First-principles data

8H-ZnS (space group P6_3mc), +4.5% uniaxial strain along [0001], other dimensions held / r²SCAN / static permittivity: 9.2; vs experiment: unstrained ZnS (phase not stated): static permittivity 8.37 (single crystal)
Ga2BP3 (space group Cc) / PET-OMAD-S (machine-learned potential) / elastic Debye temperature: 514.1 K
CuI2, isolated sheet / PBEsol / work function: 5.59 eV
AgCuAl3 (space group P3m1), -0.8% biaxial strain in the (0001) plane / PBEsol / volume: 15.9 Å³/atom
PbSn (space group R-3m), +3% biaxial strain in the (10-10) plane / MACE-MPA-0 (machine-learned potential) / energy relative to the unstrained cell: 7.168 meV/atom / mean in-plane stress, positive in tension: 1.266 GPa
ZnTlGaO4 (space group R3m), +2.25% biaxial strain in the (10-10) plane / PBEsol / lattice constant c: 26.56 Å / density: 7.658 g/cm³ / mean distance to the nearest neighbour: 2.010 Å / shortest distance from Ga to its first shell of neighbours: 1.936 Å / longest distance from Ga to its first shell of neighbours: 1.987 Å / strain normal to the (10-10) plane: -2.584 %
MgScPtSi (space group P6_3mc) / PBE / density of states within about 0.2 eV of the Fermi level: 0.291 states/eV per atom
Li2TaNbO6 (space group R3) / GW (G0W0 from PBE) / calculated band gap: 5.05 eV
MnWC2 (space group Amm2) / PW91 / density of states within about 0.2 eV of the Fermi level: 0.442 states/eV per atom / mean Fermi velocity: 3.892 10⁵ m/s
ordered ZnS0.5Se0.5 (space group P3m1) / r²SCAN / energy of formation: -0.90 eV/atom
FeCo2Ni (space group P4/mmm) / EAM (force field) / lowest optical phonon at the zone centre (negative if imaginary): 202.2 cm⁻¹
HfZr2O6 (space group C2), -2.4% uniaxial strain along [100] / PBE0@PBE / calculated smallest direct gap: 6.926 eV
GaAsP2Se6 (space group P2_1), +2% biaxial strain in the (100) plane, other dimensions held / PBE0@PBE / calculated band gap: 1.78 eV
ordered Hf0.5Zr0.5GeO4 (space group C2/m) / WC / mean electron mass: 0.32 m_e
Sc2CaSnO6 (space group R3) / PBEsol / calculated smallest direct gap: 3.471 eV
MnPd2 (space group Pnma), +1% biaxial strain in the (001) plane / PBEsol / net moment: 0.00 μB/atom
InScO3 (space group R32) / SevenNet-0 (machine-learned potential) (remark: without LO-TO splitting) / top optical phonon: 586 cm-1
Zn5S4Se (space group I-4m2), -2.4% biaxial strain in the (001) plane / optB88-vdW / hole mass (harmonic mean over directions): 0.363 m_e / energy relative to the unstrained cell: 6.346 meV/atom / mean in-plane stress, positive in tension: -2.078 GPa
CsPbSnI5 (space group Fmmm), +0.5% uniaxial strain along [010] / PBE / energy relative to the unstrained cell: 0.069 meV/atom / uniaxial stress, positive in tension: 0.107 GPa
TiSiO4 (space group P-42_1m) / MACE-MPA-0 (machine-learned potential) / lowest optical phonon at the zone centre (negative if imaginary): 164.9 cm⁻¹
MoSSe (space group P3m1) / GFN1-xTB (tight binding) (remark: doubtful: it relaxed to a cell whose proportions differ from the given one's by over 8%) / calculated smallest direct gap: 0.316 eV
Si3As4 (space group P31c), -3.6% biaxial strain in the (0001) plane / r²SCAN (remark: doubtful) / energy relative to the unstrained cell: 23.76 meV/atom
BaSr2MgGe2O8 (space group P-3m1), -1.5% biaxial strain in the (0001) plane / r2SCANh / calculated smallest direct gap: 5.397 eV
LiMgBi (space group P4/nmm) / PET-OMat-S (machine-learned potential) (remark: without LO-TO splitting) / top optical phonon: 318 cm-1